formula  symmetry  system  method  N(E) within ~0.2 eV of E_F [states/eV per atom]  energy difference ΔE with respect to the unstrained lattice [meV per atom]  σ_shear [GPa]
ordered TiGe0.5Si1.5  C2  applied [100]–[010] shear of +0.75%  DFT-LDA  0.382  0.292  0.890